Calculated properties

Compound	System	Functional	Remark	Initial-state O 1s binding-energy shift (relative to its element's mean in the defect-free film) [eV]	Initial-state O 1s binding-energy shift (relative to the same atom without the defect) [eV]
a-InGaZnO4	O atom (bonded to 1 In, 1 Ga and 1 Zn; 3.72 Å from the defect) at interstitial H (charge -1; as a hydroxyl; nearest metals Ga at 2.4 Å, In at 2.6 Å, Ga at 2.7 Å, Zn at 2.8 Å and In at 3.3 Å)	r²SCAN	not checked against measurements; a learned potential made the glass; it may ionize in a larger cell; metals trap two of the electrons, and in HSE06 such forms are almost never as stable as charge +1; without the cell's charged background, about 0.2 eV higher per unit of positive charge; with the core hole its sign may differ	-0.40	0.14